DFT results

Compound & System & Functional & Remark & Result \\
\hline
amorphous Ga$_2$O$_3$ & O atom (neighbours Ga at 1.83 Å (which has 4 O), Ga at 1.94 Å (5 O), Ga at 2.09 Å (5 O); 1.63 Å from the defect) at an O vacancy (charge +2; the missing O was bonded to 3 Ga; nearest metals Ga at 1.9 Å, Ga at 1.9 Å, Ga at 2.0 Å, Ga at 3.1 Å and Ga at 3.2 Å), 1 eV line broadening, absolute energy scale set by the measured peak of ZnO & LAK with a full core hole on r²SCAN geometries & such values missed their lab check; a learned potential made the glass & oxygen K-edge photoabsorption onset (defined by σ reaching 0.25 Mb) 532.92 eV; center of gravity of the O K-edge absorption from 528 to 548 eV 538.59 eV; 1st peak energy in O K-XANES (of 3 peaks) 534.6 eV; energy of the 2nd of 3 maxima in the oxygen K-edge X-ray absorption spectrum 537.1 eV; position of the 3rd of 3 oxygen K-edge X-ray absorption peaks 544.1 eV \\
monoclinic HfO$_2$ & Ta$_\text{Hf}$-La$_\text{Hf}$, energetically preferred configuration in each charge state & HSE & the supercell may bias an open shell's anisotropy; not checked against measurements & thermodynamic transition level ε(0/-1) relative to the valence band maximum at a hydrostatic volumetric strain of -1.5% 4.810 eV; thermodynamic transition level ε(0/-1) relative to the valence band maximum at a hydrostatic volumetric strain of +1.5% 4.739 eV; (0/-1) charge transition level above the VBM at -2% biaxial strain in the (001) plane 4.946 eV; (0/-1) charge transition level above the VBM at +2% biaxial strain in the (001) plane 4.662 eV; defect level E(0/-1) − E$_v$, uniaxially stressed along [100] to -1% strain 4.815 eV; defect level E(0/-1) − E$_v$, uniaxially stressed along [100] to +1% strain 4.717 eV \\